Calculated properties

## WNbCsO₆ (space group Imma, #74), +4.5% biaxial strain in the (100) plane
DFT (LDA) results
mean electron mass: 0.79 electron masses